{"compound": "Na₃PaF₈ (sodium octafluoroprotactinate)", "space_group": "I4/mmm, tetragonal", "system": "neutral F vacancy (VF), 24-atom cell", "method": "GGA-PBEsol", "mean outward shift of the defect site's first shell of neighbours [Å]": -0.051, "largest shift of a host atom [Å]": 0.391}
{"compound": "WSe2", "system": "neutral W vacancy in a sheet, 36-atom cell", "method": "HSE", "remark": "doubtful: the step to a band edge, which was taken from another method's bands, may not hold here", "electron affinity [eV]": 4.82}
{"compound": "CdIn3", "space_group": "P63/mmc", "system": "(0001) surface, 10.8 Å film", "method": "GGA-PBE", "remark": "doubtful", "density of states at the Fermi level [states/eV per atom]": 0.449}
{"compound": "Ga5NP4", "space_group": "R3m", "system": "neutral P vacancy (site 3 of 4), 30-atom cell", "method": "GGA-PBE", "mean outward shift of the defect site's first shell of neighbours [Å]": -0.121, "largest shift of a host atom [Å]": 0.222}
{"compound": "LaAg₂(110) slab", "space_group": "Imma, orthorhombic", "system": "4.0 Å film", "method": "r2SCAN+SOC", "remark": "doubtful: it includes the strain energy of another functional's geometry", "surface energy [J/m2]": 1.02}
{"compound": "TiNiGeSi(100) slab", "space_group": "Pmn2₁, orthorhombic", "system": "7.7 Å film", "method": "MACE-MPA-0 (machine-learned potential)", "surface energy [J/m2]": 1.35}
{"compound": "ilmenite-type MgSnO3", "space_group": "R-3", "system": "(0001) surface, 13.9 Å film", "method": "GGA-PBE", "electron affinity [eV]": 2.78}
{"compound": "InGaSSe", "space_group": "R3m, rhombohedral", "system": "sheet, 2 layers", "method": "rev-vdW-DF2", "remark": "doubtful", "electron affinity [eV]": 5.02}
{"compound": "CoFe", "space_group": "R-3m", "system": "neutral Fe-on-Co antisite, 32-atom cell", "method": "GGA-PBE", "density of states within about 0.4 eV of the Fermi level [states/eV per atom]": 1.173, "spin polarisation near the Fermi level [%]": -44.76, "net spin moment of the cell [μB]": 68.03, "largest spin moment on one atom [μB]": 2.636}
{"compound": "KFeF₃ (potassium trifluoroferrate(II))", "space_group": "I4/mcm, tetragonal", "system": "neutral K vacancy (VK), 30-atom cell, from the pure elements", "method": "DFT-LDA", "remark": "doubtful: it includes the strain energy of another functional's geometry", "formation energy [eV]": 3.11}
{"compound": "molybdomenite (lead(II) selenite)", "system": "sheet, 1 layer", "method": "r²SCAN", "remark": "doubtful: it includes the strain energy of another functional's geometry", "formation energy [eV/atom]": -1.06}
{"compound": "ScGaAlN₃", "space_group": "P3m1, trigonal", "method": "HSEsol", "computed band gap [eV]": 2.51}